First-principles data

With transition-state theory on rev-vdW-DF2//r2SCAN+rVV10, we obtain for bis(tert-butylimido)bis(dimethylamido)molybdenum adsorbed on a full inhibitor layer of butanethiol (bound by BuSH → C4H9* + S* + ½ H2; 2.7 per nm²) on bare W(110) (1.48 nm² cell) (remark: not checked against measurements; the inhibitors move aside, over an unknown barrier; with estimated vibrations) a log10(k_des/s⁻¹) for molecular desorption at 150 °C of 12.3.
With r2SCAN, we obtain for a Ga atom (neighbours O at 1.83, 1.88, 2.03 and 2.20 Å; nearest metal Ga at 2.74 Å; 1.86 Å from the defect) at an O vacancy (charge +1; the missing O was bonded to 3 Ga; nearest metals Ga at 1.6 Å, Ga at 1.9 Å, Ga at 2.1 Å, Zn at 3.2 Å and Ga at 3.2 Å) in amorphous gallium zinc oxide with an atomic Ga:Zn ratio of 2:1 (remark: a learned potential made the glass; this form is never the stable one in HSE06) a s-like net spin within the atom's PAW radius of 0.072 electrons, a p-orbital spin population in the atom's PAW sphere of 0.065 electrons and a net spin of d character in the atom's projector augmented-wave sphere of 0.008 electrons.
Calculations on MoCl5 adsorbed on a full inhibitor layer of (dimethylamino)trimethylsilane (bound by SiMe3(NMe2) + H* → SiC3H9* + C2H7N; 3.9 per nm²), less one molecule per cell, on a-Ta₂O₅ (4.7 OH/nm²) (1.27 nm² cell) with r2SCAN+rVV10 (remark: one patch of a glass that a learned potential made; the slab has a lower form) yield a minimum Cl(molecule)–H(inhibitor) distance of 2.69 Å, a Mo height of the precursor above the pristine layer's top heavy atom of 1.3 Å and a Bader charge of the adsorbate of -0.02 e.
Calculations on N on O's site in amorphous In-Ga-Zn oxide (In:Ga:Zn = 5:1:6) (at an O site originally bonded to Ga at 1.82 Å, Zn at 1.85 Å, In at 2.06 Å) with HSE06 (relaxed in HSE06) (remark: a learned potential made the glass; not checked against measurements, and a related check on crystals missed; one site in one model) yield a (+1/0) level's depth below the conduction band minimum of 0.33 eV, a (0/-1) level's depth below the conduction band minimum of 0.59 eV, a (+1/-1) level relative to the valence band maximum of 1.60 eV, a (+1/0) level relative to the valence band maximum of 1.73 eV and a (0/-1) level relative to the valence band maximum of 1.47 eV.
With r2SCAN+rVV10, we obtain for initially clean Si(100)-p(2×2) with buckled dimers after adsorption of 5.1 HF molecules per nm² (1.18 nm² cell) (remark: a rebuilt layer, which a real surface needn't reach; this method missed its lab check on level shifts) an energy of the slab's highest occupied electronic state, with the vacuum level at zero of -5.79 eV and an E_CBM − E_vac of the slab of -4.39 eV.
Calculations on the reaction [C2HN3]H* + RuO4 → [C2HN3]ORuO2(OH)* at a full inhibitor layer of 1,2,4-triazole (bound by triazole + OH* → C2H2N3* + H2O; 3.4 per nm²), less one molecule per cell, on a-SiO₂ (4.1 OH/nm²) (1.45 nm² cell) with HSE06-D3(BJ)//r2SCAN+rVV10 (remark: not checked against measurements; one patch of a glass that a learned potential made; the slab has a lower form) yield a ΔE_rxn (separated reactants → adsorbed products) of -2.55 eV.
With HSE06 + transition-state theory with a kT/h prefactor, we obtain for oxygen vacancy near the Si₄O₅N₂/Si(001) interface (0.3 Å into the amorphous Si4O5N2 from interface 1, total charge 0, reaction: Si-Si + NH3 → Si-NH2 + H-Si) (remark: one path at one site in one model; an end point may not be fully relaxed; more than one step, with one saddle converged; not checked against measurements) a log10 of the ZPE-corrected reverse rate constant in s⁻¹ at 125 °C of -21.8 and a log10 of the ZPE-corrected reverse rate constant in s⁻¹ at 400 °C of -7.4.
With r2SCAN+rVV10, we obtain for one Mg atom on free-standing graphene with a six-atom hole (one ring) whose 6 rim atoms each carry one F (remark: this method missed its lab check; a lower state that displaces an atom of the sheet isn't counted) an Eb at the lowest-energy site, relative to the free atom (positive = bound) of 1.40 eV, a most favourable site energy per Mg atom relative to bulk Mg of 0.41 eV and a ΔE_min (ref. adatom on pristine sheet) of -1.26 eV.
With r2SCAN ΔSCF on r2SCAN+rVV10 geometries, we obtain for a surface Ti atom (bonded to 5 O, and to O of the adsorbate; 0.7 Å below the adsorbate-free surface's top heavy atom) beside the adsorbed product of the step MoO2Cl2 → MoO2Cl* + Cl* on bare (101) surface of anatase TiO₂ (coverage 0.86 per nm²) (remark: its lab check passed, but had no case like this; its calibration, in a metal, may not carry over; the product may have lower forms; less sure for a transition metal in a compound) a Ti 2p3/2 core-electron binding energy (CEBE) from the adsorbate-free substrate's vacuum level on a scale anchored to one measured line of 463.37 eV.
With r2SCAN, we obtain for GaAs (F-43m) with Se on 3.12% of the As sites (6.9×10²⁰ cm⁻³) (periodic array of neutral dopants, at the undoped r2SCAN lattice, no spin-orbit coupling) (remark: the same calculation in HSE06 missed its lab check; the sampled k-points may miss some valleys) an optical gap widening in a charged cell of the undoped host with as many extra electrons and a uniform positive background of 0.791 eV, a Drude effective mass of the pure host with as many conduction electrons on a homogeneous positive background of 0.198 mₑ and an unscreened plasma frequency of the undoped host with the same number of electrons in a jellium background of 2.19 eV.
With PBEsol on r2SCAN+rVV10 geometries, we obtain for an anatase TiO₂ supercell of 8 formula units with 2 Ga substituting for Ti and 2 Cl for O (lowest arrangement found, stress-free, space group P21, the ideal anatase cell's axes a ≤ b) (remark: not checked against measurements; the anatase cell is probably only metastable) an average a-axis dynamical effective charge of oxygen of -2.88 e, an average Born effective charge of O along the b axis of -2.88 e, a ⟨Z*cc⟩ of O of -2.36 e, an average a-axis dynamical effective charge of chlorine of -1.13 e, an average Born effective charge of Cl along the b axis of -1.13 e and a ⟨Z*cc⟩ of Cl of -1.38 e.
With HSE06-D3(BJ)//r2SCAN+rVV10 with a ωB97M-V cluster correction, we obtain for the reaction Si2H5* + H* → SiH2* + SiH4(g) (elimination from an adsorbed fragment; the group's SiH3 leaves with the other site's H, and its Si atom bonds to that site) at the two atoms of one dimer (Ge-Si2H5 and Ge-H) on H/Si(001)-(2×1), H-covered everywhere but the reaction site (2.36 nm² cell) (remark: not checked against measurements) an overall reaction energy, products separated of 1.29 eV, a reaction energy to the adsorbed products, before desorption of 0.98 eV and a ΔE_des of the gaseous product of 0.31 eV.
With transition-state theory with Eckart tunneling on ωB97M-V//ωB97X-D3(BJ), we obtain for the gas-phase reaction Al(CH3CH(CH3)O)(CH3)2 + cyclo[OSiH2OSiH2OSiH2OSiH2] → Al(OSiH2OSiH2OSiH2OSiH2CH3)(CH3CH(CH3)O)(CH3) (second reactant: a molecular model of a siloxane ring of four Si; surface modeled: silica) (remark: not checked against measurements) a common logarithm of the high-pressure limiting rate coefficient in cm³ molecule⁻¹ s⁻¹ at 100 °C of -21.7, a common logarithm of the high-pressure limiting rate coefficient in cm³ molecule⁻¹ s⁻¹ at 200 °C of -20.8, a common logarithm of the high-pressure limiting rate coefficient in cm³ molecule⁻¹ s⁻¹ at 300 °C of -20.2 and a common logarithm of the high-pressure limiting rate coefficient in cm³ molecule⁻¹ s⁻¹ at 400 °C of -19.8.
Calculations on an O atom (in OH; bonded to H, and to Al of the surface; accepting an H bond from O) of reacted H2O (split into OH (on Al) and H (on O)) on pristine am-Al₂O₃ surface (coverage 0.90 per nm²) with PBEsol ΔSCF on r2SCAN+rVV10 geometries (remark: one small patch, and a learned potential made the glass; other products may be lower) yield an O 1s core-electron binding energy (CEBE) from the adsorbate-free substrate's vacuum level on a scale anchored to one measured line of 537.93 eV and an O 1s binding energy shift relative to the substrate peak of 1.04 eV.
With ωB97M-V/SMD//B3LYP-D4, we obtain for aqueous-phase Si–O bond scission in the SiO₂ cluster model Si(OSiH₃)F₂-OSiH₃ by HF in the presence of H₃PO₄ (3 further explicit waters, etchant at 1 mol/L, its parts already together, associative path) (remark: this method missed its lab check) an electronic energy of the product complex relative to the isolated reactants of -42.1 kJ mol⁻¹.
Calculations on the gas-phase ion-pair formation e⁻ + ZnMe(SH) → Zn(SH)⁻ + CH3⁺ + e⁻ with CCSD(T)//ωB97X-D3(BJ) (remark: not checked against measurements) yield a thermochemical reaction threshold ΔE(0 K) of 11.25 eV.
With r2SCAN, we obtain for hydrogen interstitial migration in Cu (path: the lowest for long-range travel) (remark: the same calculation in PBEsol missed its lab check) a migration volume ΔVm = ∂Em/∂P of 1.4 Å^3, a strain derivative of the migration barrier for biaxial strain in the (111) plane (tensile positive), minimum over orientations of -44 meV/%, a dE_m/dε for in-plane biaxial strain, (111) plane (ε > 0 in tension, max. over orientations) of -9 meV/% and a slope of the hopping barrier versus tensile strain for uniaxial loading along [100] of -2 meV/%.
With HSE06 on r2SCAN geometries, we obtain for a Ga atom (bonded to 4 O; 3.57 Å from the defect) at interstitial H (charge -1; as H on metal; nearest metals Zn at 1.5 Å, Ga at 2.1 Å, In at 3.3 Å, Zn at 3.4 Å and Ga at 3.5 Å) in amorphous In-Ga-Zn-O (In:Ga:Zn = 1:2:1) (remark: such values missed their lab check; a learned potential made the glass; usually not the lowest form at this charge; includes a lasting rearrangement of the glass) a ⁷¹Ga NMR quadrupolar coupling parameter C_Q of -27.2 MHz.
With RPBE, we obtain for interstitial carbon at an asymmetric 70° grain boundary in hexagonal close-packed ruthenium, boundary planes (10 -6 -4 1)/(8 -6 -2 -9) (site ranked 49 of 94 from the most stable by a learned potential, 0.99 solute atoms per nm²) (remark: not checked against measurements) a solute segregation energy with respect to the most stable solute site in bulk Ru (negative for attraction) of -0.38 eV.
With transition-state theory on optB88-vdW//r2SCAN+rVV10, we obtain for tetrakis(dimethylamido)hafnium adsorbed on a full inhibitor layer of pyridine (bound by pyridine → C5H4N* + ½ H2; 4.6 per nm²) on clean Mo(110) surface (1.54 nm² cell) (remark: not checked against measurements; with estimated vibrations) a log10(k_des/s⁻¹) for molecular desorption at 150 °C of 9.9, a log10(k_des/s⁻¹) for molecular desorption at 250 °C of 11.7 and a log10(k_des/s⁻¹) for molecular desorption at 350 °C of 12.9.
Calculations on a free-standing (011) film of 8 cation layers cut from polar orthorhombic (Pca21) ZrO2 (polar axis c, with 1 × (O²⁻ added on the positive face and O²⁻ taken off on the negative face) per 38 Å² cell) with HSE06 on r2SCAN+rVV10 geometries (remark: not checked against measurements; it may have no barrier to the lower form; only metastable; the k-mesh can miss a band edge) yield a χ (bulk CBM, P⁺ surface) of 2.44 eV and an electron affinity χ of the negatively poled surface, referenced to the bulk conduction band minimum of 0.85 eV.
Calculations on the reaction SiN* → N* + Si* on Si-terminated tetragonal MoSi2(112) with rev-vdW-DF2 (remark: the saddle has no imaginary mode on a rigid slab) yield a dTS(N-Si), breaking bond of 2.53 Å, a net QTAIM charge on the adsorbate in the transition state of -1.74 e and a ZPE correction to the forward barrier of -0.02 eV.
With r2SCAN on a learned potential's geometries, we obtain for an extra Cl atom in amorphous Ta4N5 (mean over cells) (remark: a learned potential made the glass; too high, as those sites weren't relaxed in DFT) a median energy of its other sites above the most stable of 3.64 eV.
Calculations on the (112) twin grain boundary in monoclinic HfO₂ with r2SCAN (remark: not checked against measurements; a lower structure may exist) yield a grain boundary energy of 1.603 J m-2 and a grain boundary excess volume per unit area of 0.56 Å.